DFT results

## the reaction Al(C2H5)3Cl* → Al(C2H5)2Cl* + C2H5* on Al/Ir-terminated IrAl(110)
harmonic transition-state theory on r2SCAN+rVV10//rev-vdW-DF2 results
remark: the same calculation in rev-vdW-DF2 missed its lab check on barriers; a bond is so stretched that an adsorbate may be little more than its pieces; the barrier may be far too high, as the path may not begin at the reactant's lowest pose; the path may not begin at the reactant's pose; no saddle was found on the path
200 °C forward rate constant, log10(k/s⁻¹): 8.7
300 °C forward rate constant, log10(k/s⁻¹): 9.6
400 °C forward rate constant, log10(k/s⁻¹): 10.3

## Hf(NH3)Cl4* → Hf(NH2)Cl4* + H* on Hf/N-terminated HfN(100)
harmonic transition-state theory on optB88-vdW//rev-vdW-DF2 results
remark: the same calculation in rev-vdW-DF2 missed its lab check on barriers; the program warned about an electronic state; a much lower path may exist
200 °C forward rate constant, log10(k/s⁻¹): -4.7
300 °C forward rate constant, log10(k/s⁻¹): -1.8
400 °C forward rate constant, log10(k/s⁻¹): 0.3
base-10 logarithm of the per-site reverse rate constant in s⁻¹ at 300 °C and unit coverages: -8.7

## CH2CH(a) → CH2C(a) + H(a) on the Si-terminated (110) face of Mo3Si
harmonic transition-state theory on RPBE//rev-vdW-DF2 results
200 °C forward rate constant, log10(k/s⁻¹): 6.7
300 °C forward rate constant, log10(k/s⁻¹): 7.8
400 °C forward rate constant, log10(k/s⁻¹): 8.6
base-10 logarithm of the per-site reverse rate constant in s⁻¹ at 300 °C and unit coverages: 10.5

## MoO(NH)Cl3* decomposition to MoO(NH)Cl2* + Cl* over Mo/N-terminated β-Mo2N(001)
harmonic transition-state theory on r2SCAN+rVV10//rev-vdW-DF2 results
remark: the same calculation in rev-vdW-DF2 missed its lab check on barriers
200 °C forward rate constant, log10(k/s⁻¹): 12.1
300 °C forward rate constant, log10(k/s⁻¹): 12.2
400 °C forward rate constant, log10(k/s⁻¹): 12.3
base-10 logarithm of the per-site reverse rate constant in s⁻¹ at 300 °C and unit coverages: 3.6

## surface reaction H2O_ads → OH_ads + H_ads on tetragonal MoSi2(110) terminated by both Mo and Si atoms
harmonic transition-state theory on RPBE//rev-vdW-DF2 results
200 °C forward rate constant, log10(k/s⁻¹): 2.9
300 °C forward rate constant, log10(k/s⁻¹): 4.5
400 °C forward rate constant, log10(k/s⁻¹): 5.7
base-10 logarithm of the per-site reverse rate constant in s⁻¹ at 300 °C and unit coverages: 2.6
log10 of the reactive sticking coefficient at 300 °C: -8.4

## dissociation of adsorbed RhH(PF3)3 into adsorbed Rh(PF3)3 and H on Rh(111)
harmonic transition-state theory on optB88-vdW//rev-vdW-DF2 results
remark: the same calculation in rev-vdW-DF2 missed its lab check on barriers
200 °C forward rate constant, log10(k/s⁻¹): 12.9
300 °C forward rate constant, log10(k/s⁻¹): 12.9
400 °C forward rate constant, log10(k/s⁻¹): 12.9

## step TiBr* + H* → Ti* + HBr* on the N/Ti-terminated TiN(100) surface
harmonic transition-state theory on rev-vdW-DF2 results
remark: this method missed its lab check on barriers; freeing the products takes more than this barrier; no saddle, and the path may rise further; a reactant or product has no intact minimum
base-10 logarithm of the per-site forward rate constant in s⁻¹ at 200 °C and unit coverages: -9.5
base-10 logarithm of the per-site forward rate constant in s⁻¹ at 300 °C and unit coverages: -5.7
base-10 logarithm of the per-site forward rate constant in s⁻¹ at 400 °C and unit coverages: -3.0

## the reaction HCOOH* → HCO* + OH* on Ru(0001)
harmonic transition-state theory on optB88-vdW//rev-vdW-DF2 results
remark: the same calculation in rev-vdW-DF2 missed its lab check on barriers
200 °C forward rate constant, log10(k/s⁻¹): 9.8
300 °C forward rate constant, log10(k/s⁻¹): 10.2
400 °C forward rate constant, log10(k/s⁻¹): 10.5
base-10 logarithm of the per-site reverse rate constant in s⁻¹ at 300 °C and unit coverages: 6.1
log10 of the reactive sticking coefficient at 300 °C: 0.0